Calculated properties

| Formula | Symmetry | Case | Theory | Mean Mg 2p3/2 core-level binding energy from core-hole calculations [eV] | Range of Mg 2p3/2 core-level binding energies across sites [eV] |
|---|---|---|---|---|---|
| Ho₅Mg₃P₅S₂ | P3m1 | element: Mg | r2SCAN, with a core hole | 51.25 | 1.21 |
| HoMgAu | P-62m | element: Mg | r2SCAN, with a core hole | 48.83 | 0.00 |